Calculated properties

gaseous Ta(NEtMe)3⁻, doublet, anion of: tris(ethylmethylamido)tantalum by ωB97M-V//ωB97X-D3(BJ) (remark: the ion is at best metastable) => electronic spin-state splitting E_quartet − E_doublet 0.41 eV
gaseous Ru(OH)3, name: trihydroxoruthenium by B2GP-PLYP-D3(BJ)//ωB97X-D3(BJ) => electronic spin-state splitting E_quartet − E_doublet 0.44 eV
gaseous CoH(chd)⁺, doublet, rearranged, cation of: (1,3-cyclohexadiene)hydridocobalt by B2GP-PLYP-D3(BJ)//ωB97X-D3(BJ) => electronic spin-state splitting E_quartet − E_doublet 0.18 eV
gaseous ZrEtCl⁻, doublet, anion of: chloro(ethyl)zirconium by PBE0-D3(BJ)//ωB97X-D3(BJ) => electronic spin-state splitting E_quartet − E_doublet 0.06 eV
gaseous Rh(NH2)⁻, doublet, anion of: amidorhodium by r2SCAN-D4//ωB97X-D3(BJ) => electronic spin-state splitting E_quartet − E_doublet 0.21 eV
gaseous IrBr4, name: iridium tetrabromide by r2SCAN-D4//ωB97X-D3(BJ) (remark: a ground state's spin is unsure) => electronic spin-state splitting E_quartet − E_doublet -0.08 eV
gaseous FeCpH(CO)2⁻, doublet, anion of: dicarbonyl(cyclopentadienyl)hydridoiron by r2SCAN-D4//ωB97X-D3(BJ) => electronic spin-state splitting E_quartet − E_doublet 1.10 eV
gaseous PtO(OH), name: hydroxooxoplatinum by r2SCAN-D4//ωB97X-D3(BJ) => electronic spin-state splitting E_quartet − E_doublet 0.65 eV
gaseous IrCl3⁻, doublet, anion of: iridium trichloride by ωB97M-V//ωB97X-D3(BJ) (remark: a ground state's spin is unsure) => electronic spin-state splitting E_quartet − E_doublet 0.12 eV
gaseous Co(CO), name: carbonylcobalt by r2SCAN-D4//ωB97X-D3(BJ) => electronic spin-state splitting E_quartet − E_doublet 0.32 eV
gaseous Ru(C2H4)(CO)⁺, doublet, cation of: carbonyl(ethylene)ruthenium by B2GP-PLYP-D3(BJ)//ωB97X-D3(BJ) => electronic spin-state splitting E_quartet − E_doublet 0.39 eV
gaseous Mo(C6H6)(CO)2⁺, doublet, cation of: (benzene)dicarbonylmolybdenum by ωB97M-V//ωB97X-D3(BJ) => electronic spin-state splitting E_quartet − E_doublet 0.30 eV
gaseous ZrMe, name: methylzirconium by B2GP-PLYP-D3(BJ)//ωB97X-D3(BJ) (remark: a ground state's spin is unsure; spin-contaminated) => electronic spin-state splitting E_quartet − E_doublet 0.08 eV
gaseous Mo(C2H4)(CO)2⁻, doublet, anion of: dicarbonyl(ethylene)molybdenum by B2GP-PLYP-D3(BJ)//ωB97X-D3(BJ) => electronic spin-state splitting E_quartet − E_doublet 0.54 eV
gaseous Mo(CO)2(CNMe)⁺, doublet, cation of: dicarbonyl(methyl isocyanide)molybdenum by B2GP-PLYP-D3(BJ)//ωB97X-D3(BJ) (remark: a ground state's spin is unsure) => electronic spin-state splitting E_quartet − E_doublet 0.33 eV
gaseous Fe(CO)3(CNMe)⁺, doublet, cation of: tricarbonyl(methyl isocyanide)iron by B2GP-PLYP-D3(BJ)//ωB97X-D3(BJ) (remark: a ground state's spin is unsure) => electronic spin-state splitting E_quartet − E_doublet 0.35 eV
gaseous Ru(O)H2⁻, doublet, anion of: dihydridooxoruthenium by B2GP-PLYP-D3(BJ)//ωB97X-D3(BJ) => electronic spin-state splitting E_quartet − E_doublet 0.46 eV
gaseous IrF2(OH)⁺, doublet, cation of: difluoro(hydroxo)iridium by ωB97M-V//ωB97X-D3(BJ) => electronic spin-state splitting E_quartet − E_doublet 0.29 eV
gaseous TiCl(NMe2)⁻, doublet, anion of: chloro(dimethylamido)titanium by r2SCAN-D4//ωB97X-D3(BJ) (remark: a ground state's spin is unsure) => electronic spin-state splitting E_quartet − E_doublet -0.03 eV
gaseous MoCp(OMe)2, name: (cyclopentadienyl)dimethoxomolybdenum by PBE0-D3(BJ)//ωB97X-D3(BJ) => electronic spin-state splitting E_quartet − E_doublet 0.05 eV
gaseous RuOF4⁻, doublet, anion of: tetrafluorooxoruthenium by r2SCAN-D4//ωB97X-D3(BJ) (remark: a ground state's spin is unsure) => electronic spin-state splitting E_quartet − E_doublet -0.13 eV
gaseous RuCl3(OH)⁺, doublet, cation of: trichloro(hydroxo)ruthenium by PBE0-D3(BJ)//ωB97X-D3(BJ) => electronic spin-state splitting E_quartet − E_doublet 0.28 eV
gaseous CoI(CO)3⁺, doublet, cation of: tricarbonyliodocobalt by ωB97M-V//ωB97X-D3(BJ) (remark: a ground state's spin is unsure) => electronic spin-state splitting E_quartet − E_doublet 0.04 eV
gaseous W(CO)3(PH3)⁺, doublet, cation of: tricarbonyl(phosphine)tungsten by ωB97M-V//ωB97X-D3(BJ) => electronic spin-state splitting E_quartet − E_doublet 0.28 eV